Simulation summary

Formula; Symmetry; System; Method; Remark; N(E) within ~0.4 eV of EF [states/eV per atom]
SnScY; P4/nmm; -; DFT-r2SCAN; -; 0.845
Mo3TiSe5Te3; P1; neutral Se_i center, supercell of 24 atoms; DFT (LDA); -; 0.386
Zn8AuMg3; R3m; Ga_Zn center (site 2 of 4), Ga doping level: 12.5%; DFT-PBEsol; -; 0.252
Ge3Si7C2; Cm; S_C center (next to 2 Ge and 2 Si), substitution level 1/6; DFT-PBEsol; -; 0.123
SnY4PTe2; P2/m; -; rMS-RPBEl; -; 0.303
GaCu2Hf2; P4/mbm; Sn_Ga center, substitution level 1/6; DFT-r2SCAN; -; 0.495
NiHf2Si2; P4/mbm; neutral V_Si center, supercell of 30 atoms; DFT-HSE06; -; 0.297
TiMo2Si2C5; P3m1; Ga substituting for Si (site 1 of 2), 1 in 8; DFT-PBEsol; doubtful: the cell isn't fully relaxed; 0.489